Compound & Space group & System & Functional & Surface energy [J/m2] \\
\hline
NiCu₃Al₆(112̄0) surface & P3m1 & 8.2 Å film & DFT-PBEsol & 1.31 \\
Ti₂TaMo₆(001) surface & C2/m & 8.2 Å film & DFT-PBEsol & 3.09 \\